First-principles data

Crystal & Space group & System & Method & Result \\
\hline
H$_2$Li$_2$Pt & #71 & wavelength: 633, thickness: 10 & r²SCAN & a* (+ red, − green) -2; CIE b* 5; chroma in the L*a*b* color space 5; solar absorptivity of a planar surface 40 %; luminous transmittance in daylight (10 nm film) 77 %; spectral width of the hyperbolic region 2.70 eV \\
LiBiSb & F-43m & wavelength: 250, thickness: 10 & r²SCAN & a* (+ red, − green) 0.00; CIE b* 1; chroma in the L*a*b* color space 1; solar absorptivity of a planar surface 4 %; T$_{vis}$ (10 nm film) 32 %; spectral width of the hyperbolic region 0.00 eV \\
MgPd2Sn & Fm-3m & wavelength: 633, thickness: 10 & PBEsol & a* (+ red, − green) 32; CIE b* -18; chroma in the L*a*b* color space 37; solar absorptivity of a planar surface 32 %; luminous transmittance in daylight (10 nm film) 67 %; spectral width of the hyperbolic region 0.00 eV \\
BrI$_2$Se & #44 & wavelength: 633, thickness: 10 & r²SCAN & a* (+ red, − green) 3; CIE b* 0.00; chroma in the L*a*b* color space 3; solar absorptivity of a planar surface 62 %; luminous transmittance in daylight (10 nm film) 83 %; spectral width of the hyperbolic region 1.82 eV \\